DFT results

Mn migration by the interstitial mechanism in IrO2 (space group P42/mnm) was studied in DFT (r2SCAN), where its Bader charge of Mn (at the transition state) equals 1.51 e, its magnetic moment of Mn (at the transition state) equals 3.62 μB, its relaxation volume (at the transition state) equals 11.5 Å³, its shortest Mn-O distance (at the transition state) equals 1.87 Å and its shortest Mn-Ir distance (at the transition state) equals 2.41 Å. Interstitial manganese (Mnᵢ) diffusion in tantalum mononitride (space group P6̄m2) was studied in DFT (r2SCAN), where its Bader charge of Mn (in the lowest state) equals -0.17 e, its magnetic moment of Mn (in the lowest state) equals 0.39 μB, its relaxation volume (in the lowest state) equals 15.1 Å³, its shortest Mn-N distance (in the lowest state) equals 1.78 Å and its shortest Mn-Ta distance (in the lowest state) equals 2.28 Å. Vacancy-mediated manganese diffusion in zirconium disilicide (space group Cmcm) (Zr-site substitution with a V_Zr partner, c < a < b setting) was studied in DFT (r2SCAN), where its Bader charge of Mn (in the lowest state) equals 0.63 e, its magnetic moment of Mn (in the lowest state) equals 3.30 μB, its relaxation volume (in the lowest state) equals -15.3 Å³ and its shortest Mn-Si distance (in the lowest state) equals 2.55 Å. Manganese at the zirconium position in zirconium diboride (space group P6/mmm) was studied in DFT (r2SCAN), where its Bader charge of Mn equals 1.01 e, its magnetic moment of Mn equals 3.74 μB, its relaxation volume equals -3.2 Å³, its shortest Mn-B distance equals 2.53 Å and its shortest Mn-Zr distance equals 3.14 Å. an Mn atom inserted into amorphous Al₂O₃ (charge +2 e, most stable site in each amorphous cell, cell-averaged) was studied in DFT (r2SCAN) (remark: a learned potential made the glass), where its Bader charge of Mn equals 1.49 e and its net spin moment equals 5 μB. Within DFT (r2SCAN), a substitutional manganese impurity in osmium (space group P6₃/mmc) is found to have a Bader charge of Mn of 0.77 e, a magnetic moment of Mn of 2.75 μB, a relaxation volume of -1.3 Å³ and a shortest Mn-Os distance of 2.67 Å.